First-principles data

Q: What does r2SCAN+rVV10 give for Si14Bi15Se6 [Cm] (no spin)?
A: The heat of formation is -0.1 eV atom⁻¹.

Q: What does DFT-PBEsol give for LaMgCo2 [Pmma, No. 51]?
A: The heat of formation is 0.0 eV atom⁻¹.

Task: estimate the r2SCAN+rVV10 result for Bi3NbO5 [Pc].
Answer: heat of formation -1.7 eV atom⁻¹

Task: estimate the r2SCAN+U result for NiCrO2 [P21/m].
Answer: heat of formation -1.6 eV atom⁻¹

Q: What does DFT-r2SCAN give for MnCoGe2 [Pmn21, No. 31]?
A: The heat of formation is -0.1 eV atom⁻¹.

Task: estimate the r2SCAN+U+rVV10 result for Pb9Ti5O28 [P-1, No. 2].
Answer: heat of formation -1.8 eV atom⁻¹

Task: estimate the DFT-r2SCAN result for LaPt2B [P6222, No. 180].
Answer: heat of formation -1.0 eV atom⁻¹

Q: What does r2SCAN+rVV10 give for Mo13P3N12 [P-62m, No. 189] (no spin)?
A: The heat of formation is -0.5 eV atom⁻¹.

Q: What does r2SCAN+U give for Zn2Ti2O5 [C2/m]?
A: The heat of formation is -2.5 eV atom⁻¹.

Task: estimate the r2SCAN+rVV10 result for Ag2CuSbO4 [Cmmm, No. 65].
Answer: heat of formation -0.8 eV atom⁻¹

Task: estimate the r2SCAN+rVV10 result for CoCu2GeAs3 [P4/nmm, No. 129].
Answer: heat of formation 0.0 eV atom⁻¹

Task: estimate the r2SCAN+rVV10 result for BiPtO4 [Pna21, No. 33].
Answer: heat of formation -0.9 eV atom⁻¹